At the r²SCAN+U+rVV10 level, Cu2ZnSi4CO12F2 (P-1) shows a density of 3.40 g/cm³.
At the r²SCAN level, Sr3C4Te (Immm, No. 71) shows a density of 3.85 g/cm³, an energy above competing phases of 48 meV/atom and a cohesive energy of 5.34 eV/atom.
At the r²SCAN+rVV10 level, Cu4SnTe4 (P63mc, No. 186) shows a density of 6.42 g/cm³, an energy above competing phases of 58 meV/atom, a cohesive energy of 3.41 eV/atom and a states at Fermi level of 0.22 per eV per atom.
At the r²SCAN+rVV10 level, NiTi2Te5 (P63/mmc) shows a density of 6.69 g/cm³, an energy above competing phases of 141 meV/atom, a cohesive energy of 3.95 eV/atom and a states at Fermi level of 0.61 per eV per atom.
At the r²SCAN level, VMoCoAgZnSi (P1, No. 1) shows a density of 8.44 g/cm³, an energy above competing phases of 94 meV/atom, a cohesive energy of 4.24 eV/atom and a states at Fermi level of 0.49 per eV per atom.
At the r²SCAN level, Ti8C3N4 (C2/m, No. 12) shows a density of 5.08 g/cm³, an energy above competing phases of 26 meV/atom, a cohesive energy of 6.80 eV/atom and a states at Fermi level of 0.26 per eV per atom.
At the r²SCAN level, VO(PO4) (Cmcm) shows a density of 2.98 g/cm³, an energy above competing phases of 73 meV/atom and a cohesive energy of 5.54 eV/atom.
According to r²SCAN, MgMn2Pd3 (P4/mmm, No. 123) has a density of 8.30 g/cm³, an energy above competing phases of 29 meV/atom, a cohesive energy of 3.99 eV/atom and a states at Fermi level of 0.29 per eV per atom.
According to r²SCAN+rVV10, Co2RuSb4 (C2/m, No. 12) has a density of 9.15 g/cm³, an energy above competing phases of 144 meV/atom, a cohesive energy of 4.02 eV/atom and a states at Fermi level of 0.34 per eV per atom.
At the r²SCAN level, Be2CO4 (I-42d, No. 122) shows a density of 3.24 g/cm³, an energy above competing phases of 249 meV/atom and a cohesive energy of 5.87 eV/atom.
According to r²SCAN, Mg10Ge3O16 (R-3m) (no spin) has a density of 4.14 g/cm³ and a cohesive energy of 5.24 eV/atom.
At the r²SCAN level, GaGe3N5 (P21) shows a density of 5.37 g/cm³, an energy above competing phases of 69 meV/atom and a cohesive energy of 4.47 eV/atom.